Computed values

rock-salt VN (No. 225)
functional: rev-vdW-DF2
remark: has imaginary modes
maximum phonon frequency without LO-TO splitting: 636 1/cm
ZPE: 0.059 eV/atom
vibrational contribution to the molar entropy at 298 K, per mole of formula units: 55.6 J/(mol K)

the gas-phase dissociative ionization e⁻ + SiHFCl → SiHF + Cl⁺ + 2 e⁻
functional: PBE0-D3(BJ)//ωB97X-D3(BJ)
remark: not checked against measurements
0 K thermochemical limit for the reaction: 16.54 eV

Si2N2O (Cmc21), H migration by the interstitial mechanism, path: the lowest for long-range travel along one line, charge +1
functional: r2SCAN
remark: not checked against measurements
migration barrier: 1.61 eV

gaseous Pt(acac), name: (acetylacetonato)platinum
functional: binary-encounter-Bethe (BEB) theory on Hartree-Fock orbitals with an ωB97M-V threshold
remark: not checked against measurements; Hartree-Fock's electronic state may differ from DFT's
peak total electron-impact ionisation cross-section: 20.5 Å²
electron energy at the peak of the ionisation cross section: 80 eV

cyclic adsorbate CH(SiCl2)CHCHCHCH on the Si termination of hexagonal MoSi2(10-11)
functional: optB88-vdW//rev-vdW-DF2
remark: the same calculation in rev-vdW-DF2 missed its lab check; some starts fell apart, so it may be short-lived
energy of formation from HCl(g), SiH4(g), CH4(g) and H2(g): 2.33 eV

amorphous In-Ga-Zn oxide (In:Ga:Zn = 5:1:3), In atom (bonded to 6 O; 3.86 Å from the defect) at interstitial H (charge -1; as H on metal; nearest metals In at 1.8 Å, Zn at 1.9 Å, In at 2.7 Å, Zn at 2.8 Å and Zn at 3.6 Å)
functional: r2SCAN
remark: such values missed their lab check, which had only other elements; a learned potential made the glass; usually not the lowest form at this charge; the sign means little, as η is near 1
¹¹⁵In NQCC (C_Q): 182 MHz
quadrupole asymmetry parameter η: 0.95

In-Ga-Zn oxide (amorphous, 2:3:1 metal atomic ratio), In atom (neighbours O at 2.09, 2.11, 2.13 and 2.36 Å; nearest metal Ga at 3.09 Å; 1.88 Å from the defect) at an O vacancy (charge +1; the missing O was bonded to 1 In and 2 Ga; nearest metals Ga at 1.8 Å, In at 1.9 Å, Ga at 2.8 Å, Ga at 3.2 Å and Ga at 3.6 Å)
functional: r2SCAN
remark: a learned potential made the glass; this form is never the stable one in HSE06
integrated s spin density within the atom's PAW sphere: 0.065 electrons
spin-up minus spin-down p occupancy of the atom's PAW sphere: 0.058 electrons
d-orbital spin population in the atom's PAW sphere: 0.007 electrons

the aqueous cleavage of the Si-O bond of SiF3-OSi(OH)2F (a cluster model of SiO2) by H3PO4, 3 further explicit waters, etchant at 1 mol/L, associative path
functional: r²SCAN-D4/SMD//B3LYP-D4
remark: this method missed its lab check
Gibbs free energy of TS4 (Si–O cleavage and H transfer) relative to the separated reactants at 25 °C: 28.7 kJ mol⁻¹
relative Gibbs energy of the post-reaction complex (25 °C, separated reactants as zero): 17.4 kJ mol⁻¹

OH-terminated amorphous HfO2 (6.7 OH nm⁻²), reaction Hf(NMe2)4 → HfC8H24N4(H)* (in which the surface's O-H bond parts, with what it took from the surface in brackets; Hf(NMe2)4 = tetrakis(dimethylamido)hafnium) at a full inhibitor layer of hexamethyldisilazane (bound by SiMe3(NHSiMe3) + H* → SiC3H9* + SiC3H11N; 2.5 per nm²), less one molecule per cell,, 1.19 nm² cell
functional: r²SCAN+rVV10
remark: not checked against measurements; one patch of a glass that a learned potential made
TS energy relative to separated reactants: -0.87 eV
reaction barrier from the adsorbed state: 0.16 eV
transition-state destabilization by the inhibitor (positive if raised), inhibited minus uninhibited surface at their respective best sites: 1.58 eV

dissociation step *CHCHCC → *CHCHC + *C on the Al-terminated (110) facet of Al3Ti
functional: harmonic transition-state theory on r²SCAN+rVV10//rev-vdW-DF2
remark: the same calculation in rev-vdW-DF2 missed its lab check on barriers
200 °C forward rate constant, log10(k/s⁻¹): -1.9
300 °C forward rate constant, log10(k/s⁻¹): 0.7
400 °C forward rate constant, log10(k/s⁻¹): 2.5
log10 of the backward rate constant in site⁻¹ s⁻¹ at 300 °C and unit coverages: 4.7

H-passivated Si0.75Ge0.25(001)-2×1, except at the reaction site, reaction Si2H6(g) → SiH3* + SiH3* (dissociative adsorption) at the two atoms of one dimer (bare Si and bare Si), 2.41 nm² cell
functional: transition-state theory on HSE06-D3(BJ)//r²SCAN+rVV10 with a ωB97M-V cluster correction
remark: r2SCAN+rVV10 missed its lab check on barriers; one random arrangement of the alloy
log10 of the surface reaction rate constant in s⁻¹, starting from the adsorbed state, at 800 °C: 10.2
log10 of the surface reaction rate constant in s⁻¹, starting from the adsorbed state, at 1000 °C: 10.5

In-Ga-Zn oxide (amorphous, 1:2:1 metal atomic ratio), O atom (bonded to 1 In, 2 Ga and 1 Zn; 3.17 Å from the defect) at interstitial H (charge -1; as a hydroxyl; nearest metals Zn at 2.3 Å, Ga at 2.4 Å, Zn at 2.9 Å, In at 2.9 Å and Ga at 3.0 Å)
functional: r2SCAN
remark: such values missed their lab check; a learned potential made the glass; metals trap two of the electrons, and in HSE06 such forms are almost never as stable as charge +1; includes a lasting rearrangement of the glass
NQCC C_Q for ¹⁷O: -3.18 MHz
quadrupole asymmetry parameter η: 0.49

pristine W(110), reaction HfCp(NMe2)3 → Hf(C5H5)(NMe2)2* + NMe2* (HfCp(NMe2)3 = (cyclopentadienyl)tris(dimethylamido)hafnium) at a full inhibitor layer of hexanethiol (bound by HexSH → C6H13S* + ½ H2; 6.1 per nm²), 1.48 nm² cell
functional: rev-vdW-DF2//r²SCAN+rVV10
remark: not checked against measurements; a structure isn't fully relaxed; a surface atom is drawn up, over an unknown barrier; from a constrained structure, not a true saddle
TS energy relative to separated reactants: 10.17 eV
reaction barrier from the adsorbed state: 10.51 eV
transition-state destabilization by the inhibitor (positive if raised), inhibited minus uninhibited surface at their respective best sites: 12.55 eV

pristine Co(0001), reaction Ru(EtCp)2 → Ru(EtCp)* + EtCp* (Ru(EtCp)2 = bis(ethylcyclopentadienyl)ruthenium) at a full inhibitor layer of butanal (bound by butanal → C4H7O* + ½ H2; 6.1 per nm²), less one molecule per cell,, 1.47 nm² cell
functional: r²SCAN+rVV10
remark: not checked against measurements; from a constrained structure, not a true saddle; the inhibitors move aside, over an unknown barrier; the reference layer relaxed to a lower form
TS energy relative to separated reactants: 7.18 eV
reaction barrier from the adsorbed state: 7.62 eV
transition-state destabilization by the inhibitor (positive if raised), inhibited minus uninhibited surface at their respective best sites: 7.80 eV

C (Fd-3m), interstitial H next to interstitial H, charge 0, C3v symmetry
functional: PBEsol at r²SCAN's lattice
2nd-shortest H-C bond distance at the defect site: 1.035 Å
defect bond length d_H-C (shortest): 1.032 Å

SiH4 adsorbed on Si(110), with one H on each top Si atom, coverage 0.80 per nm², intact
functional: r²SCAN+rVV10
net QTAIM charge of the adsorbate: 0.00 e
shift in the local vacuum level above the surface upon adsorption: 0.00 eV

one F atom replacing one O atom in a-InGaZnO4, at an O site originally bonded to Zn at 1.97 Å, Ga at 2.01 Å, In at 2.11 Å, In at 2.54 Å
functional: HSE06
remark: a learned potential made the glass; not checked against measurements; one site in one model; includes a lasting rearrangement of the glass; a lower form of another sort isn't counted
transition level (+1/−1) below Ec: -0.80 eV

amorphous Ga-Zn oxide (Ga:Zn = 1:5), Zn atom (bonded to 4 O; 3.97 Å from the defect) at an O vacancy holding two H (charge +2; as one H on metal and a hydroxyl; the missing O was bonded to 4 Zn; nearest metals Zn at 2.1 Å, Zn at 2.2 Å, Zn at 2.3 Å, Zn at 2.8 Å and Zn at 3.7 Å)
functional: r2SCAN
remark: such values missed their lab check; a learned potential made the glass
⁶⁷Zn quadrupolar coupling constant C_Q: 18.8 MHz
quadrupole asymmetry parameter η: 0.48

α-quartz GeO2 (No. 152), O vacancy (V_O), charge +2, atom: Ge with 4 O at 1.72 to 2.01 Å, part of the defect
functional: PBEsol ΔSCF on r²SCAN geometries
remark: such values missed their lab check
change in germanium 2p binding energy from its perfect-crystal value: 1.70 eV

a single Ru adatom on Cu(111) with Ga in a quarter of its top layer
functional: r²SCAN+rVV10
remark: this method missed its lab check on metal adatoms; the added element's arrangement is assumed
adsorption energy relative to the free atom (negative = bound): -3.531 eV

OH-terminated amorphous SiO2 (4.1 OH nm⁻²), reaction [C8H10O2Si]H* + RuO4 → [C8H10O2Si]ORuO2(OH)* at a full inhibitor layer of trimethoxy(phenyl)silane (bound by SiPh(OMe)3 + H* → SiC8H11O2* + CH4O; 2.1 per nm²), 1.45 nm² cell
functional: optB88-vdW//r²SCAN+rVV10
remark: not checked against measurements; one patch of a glass that a learned potential made; the slab has a lower form
TS energy relative to separated reactants: 0.23 eV
reaction barrier from the adsorbed state: 0.82 eV
reaction energy with the products still adsorbed, referenced to the separated reactants: -1.40 eV

amorphous Al2O3 with 7.2 OH per nm², Cl atom (in Cl2HSi; bonded to Si; one of 2 alike) of reacted SiHCl3 (split into Cl2H2OSi (with OH from the slab, with no bond to the surface) and Cl (on Al)), coverage 0.90 per nm²
functional: PBEsol ΔSCF on r²SCAN+rVV10 geometries
remark: not checked against measurements; one small patch, and a learned potential made the glass; the surface is metastable, as it has a lower form; other products may be lower
chemical shift ΔEb of the chlorine 2p3/2 binding energy relative to chlorine bonded to silicon in SiHCl3 vapour: -1.47 eV

In-Ga-Zn oxide (amorphous, 3:2:1 metal atomic ratio), O atom (bonded to 3 In; 2.92 Å from the defect) at an O vacancy (charge +2; the missing O was bonded to 2 In, 1 Ga and 1 Zn; nearest metals Zn at 2.5 Å, In at 2.8 Å, Ga at 2.8 Å, In at 3.3 Å and In at 3.5 Å)
functional: r2SCAN
remark: not checked against measurements; a learned potential made the glass; includes a lasting rearrangement of the glass; without the cell's charged background, about 0.2 eV higher per unit of positive charge; with the core hole its sign may differ
initial-state O 1s binding energy relative to the average for oxygen in the defect-free film: -0.62 eV
change in the atom's initial-state O 1s binding energy on introducing the defect: -0.11 eV

gaseous Hf(NCO)4, name: tetrakis(isocyanato)hafnium
functional: binary-encounter-Bethe (BEB) theory on Hartree-Fock orbitals with an ωB97M-V threshold
remark: not checked against measurements; Hartree-Fock's electronic state may differ from DFT's
total electron ionization cross section at 12 eV: 0.183 Å²
total electron ionization cross section at 15 eV: 1.39 Å²
total electron ionization cross section at 20 eV: 4.10 Å²
total electron ionization cross section at 30 eV: 10.1 Å²
total electron ionization cross section at 50 eV: 16.0 Å²
total electron ionization cross section at 70 eV: 18.1 Å²

m-ZrO2(-111) surface hydroxylated with 4.5 bridge-bonded OH per nm², reaction OH* + CF3COOH → O2CCF3* + H2O (surface group's replacement), 1.33 nm² cell
functional: ωB97M-V//r²SCAN+rVV10
remark: not checked against measurements
reaction energy at the most stable site found, from separated reactants to separated products: -1.37 eV

7 atomic planes of B1 TaN(111), N-terminated, between CsCl-type IrAl(110) electrodes, listed from the bottom up, matched at 8:12:8 surface cells, strained by up to 3.2%, each crystal's close-packed rows turned from the last one's by 7° then 7°
functional: r²SCAN + Landauer transport
remark: this method missed its lab check on sharp joins of pure metals; an idealized interface; a layer is distorted or partly rebuilt; a lower structure may exist
ASR (area-specific resistance): 17.7 fΩ m²
mean electron reflection probability: 83.9 %
specific Landauer conductance (per unit area): 0.04731 ×10¹⁵ S/m²

bare Ru(0001), (benzene)(1,3-cyclohexadiene)ruthenium adsorbed on a full inhibitor layer of (dimethylamino)trimethylsilane (bound by SiMe3(NMe2) → SiC5H14N* + ½ H2; 1.9 per nm²), 1.57 nm² cell, gas at 10 Pa
functional: transition-state theory on rev-vdW-DF2//r²SCAN+rVV10
remark: not checked against measurements; with estimated vibrations
log10 of the fractional coverage of physisorbed or chemisorbed intact molecules in equilibrium with the gas at 250 °C, not counting reactions: -9.6

Nb (Im-3m), Zn on Nb's site at the 1/2⟨111⟩ edge dislocation, Burgers vector 1/2⟨111⟩, line along ⟨112⟩, glide plane (110), one defect per 8.0 Å of line
functional: RPBE on PBEsol geometries
remark: the same calculation in r2SCAN missed its lab check in other metals
binding energy to the dislocation (positive = attractive): 0.39 eV

4H-SiC, Si-site Zn (Zn_Si), in its lowest form at each charge
functional: HSE06
remark: the spin is unsure; not checked against measurements
acceptor level (0/−1) above Ev: 0.82 eV
pressure coefficient of the (0/-1) charge transition level with respect to the valence band edge: 2 meV/GPa
pressure coefficient of the depth of the (0/-1) charge transition level below the conduction band edge: 0 meV/GPa

gas-phase dissociative electron attachment e⁻ + 4-ClC6H4NH2 → C6H5ClN (SMILES [NH]c1ccc(Cl)cc1) + H⁻, parent molecule: 4-chloroaniline
functional: CCSD(T)//ωB97X-D3(BJ)
remark: not checked against measurements
0 K thermochemical limit for the reaction: 3.14 eV

amorphous TiO2 with 4.1 OH per nm², reaction [C2H3O2]* + Ru(tmm)(CO)3 → [C2H3O2]Ru(tmm)(CO)2* + CO (Ru(tmm)(CO)3 = tricarbonyl(trimethylenemethane)ruthenium) at a full inhibitor layer of acetic acid (bound by AcOH + OH* → C2H3O2* + H2O; 4.1 per nm²), less one molecule per cell,, 1.46 nm² cell
functional: rev-vdW-DF2//r²SCAN+rVV10
remark: not checked against measurements; an unconfirmed saddle; one patch of a glass that a learned potential made
TS energy relative to separated reactants: 1.31 eV
reaction barrier from the adsorbed state: 2.00 eV

α-PbO2-type TiO2 with 1 Ba for Ti and 2 Ta for Ti in 8 formula units, lowest arrangement found, stress-free, space group P1
functional: r²SCAN+rVV10
remark: not checked against measurements; the α-PbO2-type cell is partly reconstructed; the α-PbO2-type cell's phonons weren't tested
smallest lattice constant: 5.036 Å
length of the intermediate cell axis: 5.280 Å
longest unit-cell edge: 5.602 Å
V/Z: 36.64 Å³
greatest distance of any atom from its ideal site: 0.97 Å